Computed values

Formula; Space group; Theory; Result
tetragonal ZrZnGe; #129; r²SCAN; "zirconium 4d density of states at the Fermi energy per eV per zirconium atom 0.69; zinc 3d density of states at the Fermi energy per eV per zinc atom 0.012; germanium 4s density of states at the Fermi energy per eV per germanium atom 0.028; germanium 4p density of states at the Fermi energy per eV per germanium atom 0.097"
hexagonal Sc₃PdCu₂Al₃; #189; r²SCAN; theoretical energy gap 0.0 eV
K3Sr2PaTe6; C2/m; r2SCAN+rVV10; formation enthalpy -1.5 eV/atom
monoclinic Rb₂PaI₄Cl₂; #12; r2SCAN+rVV10; magnetic moment on the protactinium atom 0.93 Bohr magnetons